Computed values

Q: What does dielectric-dependent PBE0 give for the Al₀.₈Ca₀.₂O₁.₄/GaN interface (remark: a learned potential made the glass)?
A: The calculated Eg of the dielectric is 6.987 eV.

Q: What does dielectric-dependent PBE0 give for the LaTaO₄/ML MoSe₂ interface (remark: a learned potential made the glass; this method failed its lab check)?
A: The calculated Eg of the dielectric is 5.797 eV.

Q: What does dielectric-dependent PBE0 give for amorphous Si0.9Zr0.1O1.22N0.52 on 4H-SiC (remark: a learned potential made the glass)?
A: The calculated Eg of the dielectric is 6.693 eV.

Q: What does dielectric-dependent PBE0 give for the B₀.₈Si₀.₂O₁.₆/SiGe interface (remark: a learned potential made the glass; this method failed its lab check)?
A: The calculated Eg of the dielectric is 10.384 eV.

Q: What does dielectric-dependent PBE0 give for amorphous La2Si2O7 on Si (remark: a learned potential made the glass; this method failed its lab check)?
A: The calculated Eg of the dielectric is 6.754 eV.

Task: estimate the dielectric-dependent PBE0 result for the Ta₀.₈Dy₀.₂O₂.₃/4H-SiC interface (remark: a learned potential made the glass; 4f levels left out).
Answer: calculated Eg of the dielectric 5.625 eV

Task: estimate the dielectric-dependent PBE0 result for the Lu₂Si₂O₇/4H-SiC interface (remark: a learned potential made the glass).
Answer: calculated Eg of the dielectric 7.420 eV

Task: estimate the dielectric-dependent PBE0 result for amorphous Si0.6Ho0.4O1.8 on 4H-SiC (remark: a learned potential made the glass; 4f levels left out).
Answer: calculated Eg of the dielectric 7.714 eV

Q: What does dielectric-dependent PBE0 give for amorphous Si0.9Mg0.1O1.9 on monolayer WS2 (remark: a learned potential made the glass; this method failed its lab check)?
A: The calculated Eg of the dielectric is 8.866 eV.

Task: estimate the dielectric-dependent PBE0 result for the P₀.₅Sc₀.₅O₁.₂₂N₀.₅₂/4H-SiC interface (remark: a learned potential made the glass).
Answer: calculated Eg of the dielectric 5.961 eV

Q: What does dielectric-dependent PBE0 give for amorphous Ca0.7Hf0.3O1.3 on GaN (remark: a learned potential made the glass)?
A: The calculated Eg of the dielectric is 5.542 eV.

Q: What does dielectric-dependent PBE0 give for the Ti₀.₈Si₀.₂O₂/GaN interface (remark: a learned potential made the glass)?
A: The calculated Eg of the dielectric is 5.254 eV.

Task: estimate the dielectric-dependent PBE0 result for the Al₀.₈Ta₀.₂O₁.₇/ML WS₂ interface (remark: a learned potential made the glass; this method failed its lab check).
Answer: calculated Eg of the dielectric 7.095 eV

Q: What does dielectric-dependent PBE0 give for the Al₀.₈Si₀.₂N₁.₀₇/ML WSe₂ interface (remark: a learned potential made the glass; this method failed its lab check)?
A: The calculated Eg of the dielectric is 4.183 eV.

Task: estimate the dielectric-dependent PBE0 result for amorphous Hf0.7Ga0.3O1.85 on Ga2AsP (remark: a learned potential made the glass; this method failed its lab check).
Answer: calculated Eg of the dielectric 5.968 eV

Task: estimate the dielectric-dependent PBE0 result for amorphous Nd1O0.91N0.39 on 3C-SiC (remark: a learned potential made the glass; this method failed its lab check; 4f levels left out).
Answer: calculated Eg of the dielectric 2.816 eV